DFT results

compound, case, method, remark, "binding energy of H relative to an interstitial H 2.3 Å into the amorphous SiO₂, EF at the conduction-band minimum of Si (positive = bound) [eV]"
an O vacancy with added H near the interface of SiO2 on Si(001), 1.1 Å into the amorphous SiO2 from interface 1, r²SCAN, one site in one model; the defect moves or rebonds away from this site; not checked against measurements, 0.16